According to HSE06 ΔSCF on r2SCAN+rVV10 geometries, an O atom (bonded to H and O, and to Al of the surface) of intact adsorbed H2O2 on clean α-Al2O3(0001) (coverage 0.73 per nm²) (remark: not checked against measurements; less sure, as electrons probably drifted into a level that the hole pulls down) has a core-level O 1s binding-energy shift (relative to O bonded to H and O in gaseous H2O2) of -0.02 eV.
According to HSE06 ΔSCF on r2SCAN geometries, an O atom (neighbours Ga at 1.80 Å (which has 4 O), Zn at 2.06 Å (4 O), In at 2.17 Å (6 O)) in a-InGaZnO4 (low density, 5.53 g/cc) (defect-free, quenched sample 1) (remark: not checked against measurements; a learned potential made the glass) has a core-level O 1s binding-energy shift (relative to its element's mean in the defect-free film) of 0.01 eV.
According to LAK ΔSCF on r2SCAN geometries, an O atom (neighbours Zn at 1.97 Å (which has 3 O), In at 2.10 Å (5 O), In at 2.21 Å (6 O), Zn at 2.23 Å (4 O); 2.64 Å from the defect) at an O vacancy holding one H (charge +1; as H on metal; the missing O was bonded to 4 Zn; nearest metals Zn at 1.7 Å, Zn at 2.0 Å, Zn at 2.4 Å, Zn at 2.6 Å and Zn at 3.4 Å) in amorphous In-Zn oxide (In:Zn = 1:3) (remark: not checked against measurements; a learned potential made the glass; includes a lasting rearrangement of the glass; without the cell's charged background, about 0.2 eV higher per unit of positive charge) has a core-level O 1s binding-energy shift (relative to its element's mean in the defect-free film) of 0.15 eV.
According to HSE06 ΔSCF on r2SCAN+rVV10 geometries, an O atom (in O2; bonded to O, and to N of the surface) of reacted O3 (split into O (on Si) and O2 (on N and Si)) on bare (0001) face of beta-Si3N4 (coverage 0.67 per nm²) (remark: not checked against measurements; the surface is metastable, as it has a lower form; other products may be lower; less sure, as electrons probably drifted into a level that the hole pulls down) has a core-level O 1s binding-energy shift (relative to O bonded to O in gaseous O3) of -2.61 eV.